Calculated properties

ωB97M-V/C-PCM//B3LYP-D4 run on the aqueous cleavage of the Si-Cl bond of Si(SiH3)3-Cl (a cluster model of silicon after a halogen's etch) by HO2⁻ (keeping its O-O bond), 3 further explicit waters, etchant at 1 mol/L, associative path (remark: this method missed its lab check; rough, as its top isn't a saddle) finished: activation free energy at 25 °C (largest rise from the reactants or any earlier minimum) = 20.5 kJ/mol, log10 of the pseudo-first-order Eyring rate constant per bond in s⁻¹ at 25 °C and 1 mol/L etchant = 9.2
rev-vdW-DF2 run on CH3NC(CH3)NCH2 adsorbed on Al/Cu-terminated η2-CuAl(001) (axes b < c < a) (remark: this method missed its lab check on binding energies) finished: free energy of adsorption with harmonic vibrational contributions at 200 °C and 10 Pa = -2.08 eV, free energy of adsorption with harmonic vibrational contributions at 300 °C and 10 Pa = -1.76 eV, free energy of adsorption with harmonic vibrational contributions at 400 °C and 10 Pa = -1.45 eV
r2SCAN ΔSCF on r2SCAN+rVV10 geometries run on pristine (1-102) facet of α-phase Al2O3, surface Al atom (bonded to 5 O, and to Cl of the adsorbate; 0.1 Å below the adsorbate-free surface's top heavy atom) beside reacted HCl (split into Cl (on Al) and H (on O)), 0.82 nm⁻² coverage (remark: its lab check passed, but had no case like this; other products may be lower) finished: Al 2p3/2 core-level shift with respect to the substrate line = 0.07 eV, initial-state Al 2p3/2 chemical shift referenced to the substrate signal = -0.06 eV, Al 2p3/2 core-level shift from the substrate line (final-state part only) = 0.13 eV
rev-vdW-DF2 run on RhCp(CO)2 adsorbed on Rh(211) precovered with 7.9 O per nm², 1.78 nm² cell (remark: the layer rearranges into a higher form than its reference, and a lower one may exist; an adsorbate's ring lies on the surface, and has nearly left its metal) finished: longest C-O bond length in the adsorbate = 1.18 Å
PBE0-D3(BJ)//ωB97X-D3(BJ) run on gas-phase dissociation Cu(OH)(iPr-amd) → Cu(OH) + iPr-amd, iPr-amd: N,N'-diisopropylacetamidinato (remark: not checked against measurements) finished: 0 K bond dissociation energy = 2.90 eV
binary-encounter-Bethe (BEB) theory on G0W0 levels//ωB97X-D3(BJ) run on gaseous MoH2Cl, name: chlorodihydridomolybdenum (remark: not checked against measurements) finished: peak electron-impact total ionization cross section (TICS) = 10.3 Å², electron ionization (EI) cross-section peak energy = 66 eV
optB86b-vdW on r2SCAN geometries run on OsAl (space group Pm-3m), Ni migration by the vacancy mechanism, on Al's site, paired with a vacancy of Al (remark: the same calculation in r2SCAN missed its lab check; an upper bound) finished: Ea for diffusion at constant cv = 3.45 eV
HISS run on N vacancy with added H near the Al2O3/GaN(0001) interface, d = 4.1 Å into GaN, interface 1: Ga-polar GaN(0001)/Al2O3 (remark: one site in one model; the passivant doesn't stay bonded at the defect; not checked against measurements) finished: final-minus-initial energy of the passivation reaction, exchanging atoms with molecular H2, at EF = Ev + Eg/2 of GaN = -0.01 eV
rev-vdW-DF2 run on Si(111) covered with hydrogen except at the reacting site, band of the Si-H stretch of SiH bonded to three Si (one mode per cell) at the reacting site after the step SiH2Cl2(g) → SiH2Cl* + Cl* (at two neighbouring top atoms (bare Si and bare Si)), lateral cell size 1.2 nm² (remark: not checked against measurements; the product may have lower forms) finished: out-of-plane IR intensity per cell = 5.4 km/mol
DD-r2SCAN run on rock salt magnesium monoxide, Ti_{Mg}–Ga_{Mg} complex, most stable geometry for each charge state (remark: the pair may not be bound; the supercell may bias an open shell's anisotropy; not checked against measurements) finished: lowest principal value of the elastic dipole tensor for q = +2, EF = E_VBM (positive = expansive) = 1.9 eV, middle eigenvalue of the elastic dipole tensor, charge state +2, EF at the valence band maximum (positive for lattice expansion) = 3.9 eV, highest elastic dipole principal value for the defect with charge +2, Fermi level at the top of the valence band (expansion positive) = 4.5 eV
r2SCAN with semicore states run on indium zinc oxide (amorphous, 5 In per 1 Zn), Zn atom (bonded to 4 O at 1.91 to 2.09 Å), quenched, defect-free, sample ID 3 (remark: such values missed their lab check; a learned potential made the glass) finished: electric quadrupole interaction constant C_Q(⁶⁷Zn) = -25.9 MHz
r2SCAN ΔSCF on HSE06 geometries run on HfO2/SiO2 gate stack on Si(001), O atom (bonded to 1 Si at 1.62 Å and 1 Al at 1.70 Å with an angle of 136°; bonded to the added Al; at the Si/SiO2 interface at the channel's upper face) at a Si dangling bond (backed by two Si and one O) with Al in place of the Si (charge 0; 0.7 Å into the Si from the Si/SiO2 interface at the channel's upper face) in a stack (remark: atoms' shifts narrowly missed their lab check; one small model of the interface) finished: defect-induced shift in the O 1s binding energy of the same atom = -0.64 eV
rev-vdW-DF2 run on N2 adsorbed on Ir(100) (remark: this method missed its lab check on binding energies) finished: free energy of adsorption with harmonic vibrational contributions at 200 °C and 10 Pa = 0.40 eV, free energy of adsorption with harmonic vibrational contributions at 300 °C and 10 Pa = 0.62 eV, free energy of adsorption with harmonic vibrational contributions at 400 °C and 10 Pa = 0.83 eV
rev-vdW-DF2 run on CCHNH/CoSi2(110) with mixed Co/Si termination finished: adsorbate net charge from Bader charge analysis = -1.96 e, change in work function due to adsorption of one adsorbate per 1.21 nm² = -0.39 eV, largest harmonic frequency of the adsorbed species = 3332 cm-1
ωB97M-V/SMD//B3LYP-D4 run on Si–O bond cleavage in Si(OH)3-OAs(OH)2 (a cluster model of As-doped oxide) by H2PO4⁻ in aqueous solution, associative alternative to the lowest reaction path identified, at 1 M etchant with 3 more explicit waters (remark: this method missed its lab check) finished: activation free energy at 25 °C (largest rise from the reactants or any earlier minimum) = 59.1 kJ/mol
r2SCAN+rVV10 run on α-cristobalite SiO2(101) with 4.9 single silanols per nm², reaction O-Si(OEt)3* + H2O + H2O → O-Si(OH)(OEt)2* + EtOH + H2O (co-reactant's ligand exchange; following O-H* + Si(OEt)4 → O-Si(OEt)3* + EtOH; the grafted Si is bonded to one O of the surface), 1.63 nm² cell (remark: not checked against measurements) finished: adsorption energy of both molecules together, before reaction, negative if bound = -1.25 eV, E_rxn (separated products vs. separated reactants) = 0.20 eV, best-site reaction energy including product desorption, from separated reactants to separated products (best of the sites found) = 0.11 eV, energy of the adsorbed products relative to the separated reactants, before desorption = -0.48 eV, total E_des of the two product gases = 0.69 eV
HSE06 run on monoclinic diarsenic triselenide (space group C2/m), Nb_{As} defect, Wyckoff position 4i, 6-fold coordinated by Se, average bond length 2.68 Å (remark: a charge may not be stable; this method missed its lab check on levels) finished: emission FWHM at 300 K for hole capture in charge state +1 = 0.29 eV
r2SCAN run on indium zinc oxide (amorphous, 1 In per 2 Zn), In atom (neighbours O at 2.08, 2.14, 2.15 and 2.18 Å; H at 1.87 Å; nearest metal In at 3.10 Å; 1.87 Å from the defect) at an O vacancy holding two H (charge 0; as two H on metals; the missing O was bonded to 2 In and 2 Zn; nearest metals In at 2.1 Å, Zn at 2.2 Å, Zn at 2.4 Å, In at 2.8 Å and Zn at 3.0 Å) (remark: such values missed their lab check, which had only other elements; a learned potential made the glass; includes a lasting rearrangement of the glass) finished: ¹¹⁵In quadrupolar coupling constant C_Q = 262 MHz, ηQ = 0.21
PBEsol run on hexagonal titanium diboride (space group P6/mmm), AlB2-type, uniaxial tension along [10-10], other stress components relaxed finished: σ_true at 1% tensile strain = 6.36 GPa, σ_true at 2.5% tensile strain = 15.2 GPa, σ_true at 5% tensile strain = 28.5 GPa, σ_true at 7.5% tensile strain = 39.7 GPa, σ_true at 10% tensile strain = 48.3 GPa, σ_true at 12.5% tensile strain = 54.4 GPa
rev-vdW-DF2 run on MoCl4(ads) on NH-precovered Mo(321) with a NH areal density of 12.6 × 10^14 cm⁻², simulation cell of 1.11 nm² in the surface plane (remark: it may split as it lands) finished: adsorbate net charge from Bader charge analysis = -1.27 e, adsorption-induced work function shift Δφ = 1.13 eV, largest harmonic frequency of the adsorbed species = 353 cm-1
rev-vdW-DF2 run on NH2 adsorbed on the mixed aluminum/cobalt-terminated (110) face of CoAl already covered with 6.6 AlCl species per square nanometer, simulation cell of 0.91 nm² in the surface plane finished: adsorbate net charge from Bader charge analysis = -0.65 e, adsorption-induced work function shift Δφ = -0.11 eV, largest harmonic frequency of the adsorbed species = 3426 cm-1
rev-vdW-DF2//r2SCAN+rVV10 run on a rearranged form of bare monoclinic ZrO2(001), after replacing 8.4 O per nm² by S, 1.07 nm² cell (remark: a rebuilt layer, which a real surface needn't reach) finished: change in the vacuum level from the unmodified surface, with potentials aligned deep in the slab = 0.81 eV
r2SCAN+rVV10//rev-vdW-DF2 run on reaction Mo(N(CH3)2)4* → Mo(N(CH3)2)3* + N(CH3)2* on Si-terminated tetragonal MoSi2(112) precovered with 4.8 I per nm², simulation cell of 1.65 nm² in the surface plane (remark: the same calculation in rev-vdW-DF2 missed its lab check on clean surfaces' barriers; the surface itself rearranges; the layer rearranges into a higher form than its reference, and a lower one may exist; any barrier to entering the layer is left out; only an estimate, as no saddle converged) finished: energy of the activated complex relative to the reactant in the gas phase = -0.51 eV
PBEsol ΔSCF on HSE06 geometries run on SiO2 on the polar faces of 4H-SiC, C atom (bonded to 1 Cl at 1.77 Å and 3 Si at 1.87 to 1.88 Å; bonded to the added Cl; 1.0 Å into the 4H-SiC from the interface at the C face (000-1) of 4H-SiC) at a C dangling bond (backed by three Si) with added Cl (charge 0; 0.1 Å into the 4H-SiC from the interface at the C face (000-1) of 4H-SiC) in a stack (remark: atoms' shifts narrowly missed their lab check; one small model of the interface) finished: defect-induced shift in the C 1s binding energy of the same atom = 1.12 eV, ΔEB^initial(C 1s) vs. the same atom without the defect = 1.28 eV, core-hole screening contribution to the C 1s shift with respect to the same atom in the absence of the defect = -0.16 eV
HSE06 (relaxed in HSE06) + transition-state theory with r2SCAN prefactors run on amorphous indium gallium zinc oxide (In:Ga:Zn = 2:1:1 in atomic ratio) with interstitial hydrogen, 171-atom model no. 4 (remark: a learned potential made the glass; the activation energy is too high, to judge by measurements) finished: log₁₀(D / cm² s⁻¹) in charge state +1 at 100 °C = -16.6
LDA run on anatase TiO2:In (2 In replacing Ti, 1 O vacancy, 16-formula-unit cell), fully optimized lattice, most stable atomic arrangement found (remark: the same calculation in r2SCAN+rVV10 missed its lab check; the rutile cell can't hold a distortion that may lower it; these methods wrongly put other TiO2 phases below rutile) finished: total energy referenced to the rutile polymorph = -6.0 meV per formula unit
LDA on r2SCAN+rVV10 geometries run on freestanding HfO2 membrane with (100) faces and 6 cation layers, derived from the antipolar orthorhombic Pbca polymorph, indexed using lattice constants 10.0 × 5.2 × 5.0 Å, O-to-N exchange, 1 × (3 O out, 2 N in) per face per lateral cell of 26 Å² (remark: not checked against measurements; the bare film is only metastable) finished: energy to replace 3 O of the bare film with 2 N, using NH3 and producing H2O (negative if favored) = 5.145 eV
harmonic transition-state theory on optB88-vdW//rev-vdW-DF2 run on the reaction SiH3N(CH3)2* → N(CH3)2* + SiH3* on Si-terminated PtSi(011) (axes b < a < c) precovered with 5.1 F per nm², 1.58 nm² cell (remark: the same calculation in rev-vdW-DF2 missed its lab check on clean surfaces' barriers; the surface itself rearranges; the layer rearranges into a higher form than its reference, and a lower one may exist; any barrier to entering the layer is left out; may be too fast, as any rise to the separated fragments isn't counted) finished: base-10 logarithm of the reaction probability per incident gas molecule at 300 °C, if not blocked by the layer = -7.1
HSE06 run on 4H-SiC (space group P63mc), Cl on C's site next to vanadium (V, which isn't a vacancy) on Si's site, 4H polytype, charge +1, spin 3/2, on the quasi-cubic site of C and the quasi-cubic site of Si, about Cs symmetry, nucleus: Si with 4 C at 1.85 to 1.93 Å, 2.69 Å from the atom with the most spin (remark: the isotropic part lacks core polarization) finished: smallest-magnitude principal value of the ²⁹Si hyperfine tensor = -10.4 MHz, ²⁹Si A-tensor principal component of second-largest magnitude = -10.9 MHz, silicon-29 hyperfine interaction along the principal axis of strongest coupling = -12.1 MHz
HSE06 run on beta-trisilicon tetranitride, C_{Si}–C_{Si} complex, M_tot = 0 μ_B at q = 0, M_tot = 1 μ_B at q = -1, metastable state at q = 0 (remark: one charge is never the lowest (negative U); the pair isn't bound at some charges; such energies were too low in their lab check) finished: classical (Franck-Condon) emission energy for radiative electron capture at charge 0 = 1.98 eV, vertical defect-to-conduction-band transition energy, initial charge -1 = 3.75 eV, vertical emission energy for radiative hole capture at charge state -1 = 2.02 eV, Franck-Condon photoionization energy for hole release from charge 0 = 3.79 eV
RPBE run on germanium-I, O_{i}–Ga_{Ge} complex, at the measured lattice, charge -1, C1 but nearly Cs symmetry, local vibrational mode: the highest of 2, an asymmetric Ge-O-Ge stretch finished: vibrational wavenumber in the harmonic approximation using a cell with 64 sites and a single k point = 752 cm-1
r2SCAN+rVV10 run on a single P adatom on Hf(0001) (remark: this method missed its lab check on barriers; the program warned about an electronic state; the slab's magnetism may be an artefact) finished: Ed (hopping, easiest direction) = 0.198 eV